Computed values

According to r2SCAN on HSE06 geometries, antisite Si on the Hf sublattice in zircon-type HfSiO4 (charge +1, spin 1/2, about C1 symmetry, nucleus: Hf with 8 O at 2.06 to 2.52 Å, 2.15 Å from the atom with the most spin) (remark: a lower, rearranged state exists; the isotropic part lacks core polarization) has an isotropic ¹⁷⁷Hf hyperfine coupling a of -14.5 MHz and an axial ¹⁷⁷Hf hyperfine coupling b (A∥ = a + 2b) of 0.24 MHz.
At the DD-PBE0 on HSE06 geometries level, interstitial B in monoclinic HfO2 (P21/c) (charge -2, spin 1/2, about C1 symmetry, nucleus: Hf with 7 O at 2.03 to 2.29 Å and 1 B at 2.55 Å, 2.55 Å from the atom with the most spin) (remark: hardly checked against measurements for such a metal; this charge is never the stable one; the orbital term is left out, and may be large; the isotropic part lacks core polarization) shows an isotropic ¹⁷⁷Hf hyperfine coupling a of -4.00 MHz and an axial ¹⁷⁷Hf hyperfine coupling b (A∥ = a + 2b) of 4.22 MHz.